DFT results

compound & symmetry & system & functional & remark & defect formation enthalpy ΔH$_f$ [eV] \\
\hline
N2 S1 Sb1 Ti4 & P$\bar{6}$m2 & neutral v$_\text{N}$ defect, 32-atom supercell, elemental reference states & r2SCAN & - & 4.26 \\
F6 Na1 Rh1 Sr1 & P312 & neutral v$_\text{F}$ defect, 27-atom supercell, elemental reference states & HSE06 & - & 4.22 \\
In8P6AsSb & Pm & neutral As interstitial, 32-atom cell, from the pure elements & GAM & doubtful: it includes the strain energy of another functional's geometry & 3.46 \\
In2Al3P2As3 & Cm & neutral Al vacancy (next to 2 As and 2 P), 30-atom cell, from the pure elements & PBEsol & doubtful & 4.20 \\
Hf1 V4 Zr1 & F$\bar{4}$3m & neutral Va$_\text{Zr}$ defect, 24-atom supercell, elemental reference states & r2SCAN & - & 3.30 \\
Ge6C & R3m & neutral Ge vacancy (site 2 of 12), 42-atom cell, C-rich & PBEsol & - & 1.78 \\
Al1 Cu2 In1 S2 Se2 & C2 & neutral v$_\text{Cu}$ defect (site 1 of 2), 32-atom supercell, elemental reference states & LDA & doubtful: it includes the strain energy of another functional's geometry & 0.82 \\
In1 Sn3 Te4 & P4/mmm & neutral v$_\text{Te}$ defect (next to 6 Sn), 32-atom supercell, elemental reference states & r2SCAN & doubtful & 1.94 \\